{"compound": "NbSi2", "space_group": "P6_222", "system": "O at a vacancy trap on the Si sublattice, O at a site neighboring 1 Si", "method": "RPBE on rescaled r2SCAN geometries", "remark": "not checked against measurements", "interstitial O–vacancy binding energy without zero-point correction (positive = attractive) [eV]": 1.65, "O–vacancy binding energy (relative to interstitial O, positive for attraction, with r2SCAN ZPE correction) [eV]": 1.66}
{"compound": "TaSi2", "space_group": "P6_222", "system": "O at a vacancy trap on the Ta sublattice, O at a site neighboring 3 Si", "method": "PBEsol on rescaled r2SCAN geometries", "remark": "not checked against measurements", "interstitial O–vacancy binding energy without zero-point correction (positive = attractive) [eV]": 1.79, "O–vacancy binding energy (relative to interstitial O, positive for attraction, with r2SCAN ZPE correction) [eV]": 1.80}